{"compound": "Hf2Nb5VS12", "space_group": "P1", "method": "r2SCAN-L", "remark": "doubtful: it includes the strain energy of another functional's geometry", "energy of mixing from HfNb3S6 and HfV3S6 in the R-3 structure [meV/atom]": 3.792}
{"compound": "Hf2Nb3V3S12", "space_group": "P1", "method": "LAK", "remark": "doubtful: it includes the strain energy of another functional's geometry", "energy of mixing from HfNb3S6 and HfV3S6 in the R-3 structure [meV/atom]": 6.169}